{"compound": "Ti₃Ga", "space_group": "Pmmn, orthorhombic", "method": "r2SCAN+rVV10", "DOS within ~0.2 eV of EF [states/eV per atom]": 0.760}
{"compound": "PdAuSn₆Sb₂", "space_group": "C2, monoclinic", "method": "DFT (LDA)", "remark": "doubtful", "DOS within ~0.2 eV of EF [states/eV per atom]": 0.422}
{"compound": "Hf₂ZrIrN", "space_group": "Cmcm, orthorhombic", "system": "(110) surface, 12.4 Å film", "method": "DFT-r2SCAN", "DOS within ~0.2 eV of EF [states/eV per atom]": 0.578}
{"compound": "Fe₃Co₂Ni₂", "space_group": "R3m, rhombohedral", "method": "DFT-PBEsol", "DOS within ~0.2 eV of EF [states/eV per atom]": 1.344, "DOS spin polarization near EF [%]": -42.99, "highest spin moment of any atom [μ_B]": 2.401}
{"compound": "PdAu₂Zn₂", "space_group": "R3̄m, rhombohedral", "system": "(101̄1) surface, 10.8 Å film", "method": "DFT-PBEsol", "DOS within ~0.2 eV of EF [states/eV per atom]": 0.202}
{"compound": "MgSc₄AgZn₂", "space_group": "R3̄m, rhombohedral", "system": "(112̄0) surface, 4.8 Å film", "method": "DFT-PBEsol", "DOS within ~0.2 eV of EF [states/eV per atom]": 1.428}
{"compound": "Mn₃B₂", "space_group": "P4/mbm, tetragonal", "method": "AM05", "DOS within ~0.2 eV of EF [states/eV per atom]": 0.867, "DOS spin polarization near EF [%]": 30.32, "highest spin moment of any atom [μ_B]": 1.260}
{"compound": "TaCoNiSi₃", "space_group": "R3m, rhombohedral", "system": "(112̄0) surface, 7.7 Å film", "method": "DFT-HSE06", "DOS within ~0.2 eV of EF [states/eV per atom]": 0.228}
{"compound": "SrHfPt", "space_group": "P4/nmm", "system": "(100) surface, 7.0 Å film", "method": "DFT-r2SCAN", "DOS within ~0.2 eV of EF [states/eV per atom]": 1.137}
{"compound": "Hf₃Zr₂N₄", "space_group": "C2/m, monoclinic", "system": "(110) surface, 6.0 Å film", "method": "DFT-HSE06", "DOS within ~0.2 eV of EF [states/eV per atom]": 0.364}
{"compound": "Ag₄Zn", "space_group": "C2/m, monoclinic", "system": "(100) surface, 9.5 Å film", "method": "DFT-PBEsol", "DOS within ~0.2 eV of EF [states/eV per atom]": 0.296}
{"compound": "SrIr₂In₂", "space_group": "I4/mmm, tetragonal", "method": "MVS", "DOS within ~0.2 eV of EF [states/eV per atom]": 0.396}
{"compound": "ZrGaSe", "space_group": "P4/nmm, tetragonal", "system": "(100) surface, 9.1 Å film", "method": "DFT-r2SCAN", "DOS within ~0.2 eV of EF [states/eV per atom]": 0.585}
{"compound": "In₄SnTe₅", "space_group": "I4/mmm, tetragonal", "system": "(110) surface, 12.4 Å film", "method": "DFT-PBEsol", "DOS within ~0.2 eV of EF [states/eV per atom]": 0.439}
{"compound": "TiB", "space_group": "Pnma", "system": "(110) surface, 4.1 Å film", "method": "DFT-r2SCAN", "DOS within ~0.2 eV of EF [states/eV per atom]": 0.675}
{"compound": "Pd4Te", "space_group": "Fdd2", "method": "DFT-PBEsol", "DOS within ~0.2 eV of EF [states/eV per atom]": 0.669}
{"compound": "Mg₂LaZn₂", "system": "slab cut parallel to the (100) plane, about 9 Å thick (on the ordered crystal's own axes), with Ce for the outermost La", "method": "LDA+SOC", "DOS within ~0.2 eV of EF [states/eV per atom]": 1.734, "highest spin moment of any atom [μ_B]": 0.875, "largest single-atom μ_orb (magnitude) [μ_B]": 1.282}
{"compound": "HfPd₂Si₂", "space_group": "I4/mmm, tetragonal", "system": "(100) surface, 5.8 Å film", "method": "vdW-DF3-opt1", "DOS within ~0.2 eV of EF [states/eV per atom]": 0.668}
{"compound": "YbIn₃", "space_group": "Pm3̄m, cubic", "method": "MVS", "DOS within ~0.2 eV of EF [states/eV per atom]": 0.320, "Fermi velocity averaged over the Fermi surface [10⁵ m/s]": 10.95}
{"compound": "NbPd₂", "space_group": "Immm, orthorhombic", "method": "TASK", "DOS within ~0.2 eV of EF [states/eV per atom]": 0.554, "Fermi velocity averaged over the Fermi surface [10⁵ m/s]": 6.059}
{"compound": "Ir2In3", "space_group": "P-3m1", "system": "(0001) surface, 22.0 Å film", "method": "HISS", "DOS within ~0.2 eV of EF [states/eV per atom]": 0.429}
{"compound": "UIr₂Si₂", "space_group": "P4/nmm, tetragonal", "system": "(100) surface, 4.1 Å film", "method": "TASK", "remark": "not the ground state", "DOS within ~0.2 eV of EF [states/eV per atom]": 0.483, "DOS spin polarization near EF [%]": 41.30, "highest spin moment of any atom [μ_B]": 2.293}
{"compound": "Ca₄LaSe₅", "system": "slab cut parallel to the (001) plane, about 15 Å thick ({100} on the underlying cubic axes), with Zn for the outermost Ca", "method": "HSEsol+SOC", "DOS within ~0.2 eV of EF [states/eV per atom]": 0.117}
{"compound": "Sr2PdAg", "space_group": "Fm-3m", "method": "HISS", "DOS within ~0.2 eV of EF [states/eV per atom]": 0.426, "Fermi velocity averaged over the Fermi surface [10⁵ m/s]": 7.437}